Calculations on a nanosheet of Zr₂TiSe₆ with DFT-HSE06 yield a CBM depth below vacuum of 5.1 eV.
Calculations on a neutral Li interstitial in CaSb2O4 in C2/m (28-atom cell, from the pure elements) with PBEsol+D3(BJ) yield a defect formation energy of -0.3 eV.
With r²SCAN+SOC, we obtain for Hf5ZrC3N3 in P3m1 a density of states within about 0.4 eV of the Fermi energy of 0.210 states/eV per atom.
With PET-OMAD-S (machine-learned potential), we obtain for tetragonal SrMg₄ in #87 a minimum optical phonon frequency ω_min at the Γ point (imaginary modes negative) of 67.00 cm^-1.
Calculations on a neutral N vacancy (next to 3 Ti and 3 V) in VTiCN in R3m (32-atom cell) with DFT-PBEsol yield a density of states within about 0.4 eV of the Fermi energy of 0.465 states/eV per atom.
With DFT-PBEsol, we obtain for tetragonal IrPdCo₂Si₂ in #99 a compression modulus of 242 GPa.
Calculations on the (010) surface of ZrRuIn in Cmcm (11.8 Å film) with DFT-r2SCAN yield a specific surface energy of 0.9 J m-2.
Calculations on Pb incorporated on the Ge sublattice (Pb(Ge)) in chalcopyrite cadmium germanium diarsenide (substitution level 1/8) with HSEsol yield a calculated HOMO-LUMO energy gap ΔEHL of 0.177 eV.
Calculations on a neutral Al-on-Ga antisite in Sc2GaAl2N5 in R-3m (40-atom cell) with DD-r²SCANH yield a calculated maximum bandgap in the neighbourhood of the Fermi energy of 2.529 eV and a calculated HOMO-LUMO energy gap ΔEHL of 2.529 eV.
With DFT-HSE06, we obtain for tetragonal RhCu(100) in #141 (11.1-Å-thick slab) a density of states within about 0.2 eV of the Fermi energy of 0.628 states/eV per atom.
With OFR2, we obtain for rhombohedral Ba₃W₂O₉ in #167 (remark: doubtful: it includes the strain energy of another functional's geometry) a heat of formation of -2.8 eV per atom.
With DFT-r2SCAN, we obtain for tetragonal Mg₂Pt₉Ag in #123 a lattice parameter along the a axis of 3.937 Å and a c lattice constant of 11.86 Å.